DFT results

HSE06+D3 gives C6H2F4O2 (P21/c) (at 1.5 GPa) a calculated direct gap E$_g$,dir of 4.351 eV. TM predicts that tetragonal Pb$_4$CdTe$_5$ (I4/mmm, #139) has a calculated direct gap E$_g$,dir of 0.978 eV. PBE0 predicts that monoclinic Mg$_3$Ga$_2$P$_4$ (C2/c, #15) (pressurized to 6 GPa) has a calculated direct gap E$_g$,dir of 2.194 eV. evGW0@r2SCAN predicts that trigonal W$_2$SSe$_2$Te (P3m1, #156) ((0001)-plane biaxial strain: +1.6%) has a calculated direct gap E$_g$,dir of 1.200 eV. DFT (LDA) gives orthorhombic strontium pyrotantalate (Cmc2$_1$, #36) (under biaxial strain of +3% in the (001) plane, other dimensions fixed) a calculated direct gap E$_g$,dir of 2.664 eV. As measured, unstrained Sr2Ta2O7 (Cmcm) has a band gap of 4.6 eV (powder). WC predicts that orthorhombic KNaTa$_2$O$_6$ (Amm2, #38) (under biaxial strain of +3% in the (100) plane, other dimensions fixed) has a calculated direct gap E$_g$,dir of 2.779 eV. DFT (PBEsol) predicts that monoclinic MgPb$_2$SnTe$_3$S (Pm, #6) has a calculated direct gap E$_g$,dir of 0.275 eV. DFT (PBEsol) predicts that Ga2Al2PSb3 (C2) has a calculated direct gap E$_g$,dir of 0.773 eV. hybrid DFT (HSE06) gives hexagonal AuCoS$_2$ (P6$_3$/mmc, #194) a calculated direct gap E$_g$,dir of 2.320 eV. hybrid DFT (HSE06) predicts that orthorhombic niobium pentoxide (Pmma, #51) has a calculated direct gap E$_g$,dir of 3.387 eV. In experiments on Nb2O5 (orthorhombic, Pbam), the band gap is 3.5 eV. SCAN predicts that tetragonal barium squarate (I4$_1$/amd, #141) has a calculated direct gap E$_g$,dir of 4.468 eV. GW (G0W0 from r2SCAN) predicts that monoclinic Ge$_4$Se$_3$Te (Pm, #6) (under uniaxial strain of +1.6% in the [010] direction) has a calculated direct gap E$_g$,dir of 1.128 eV.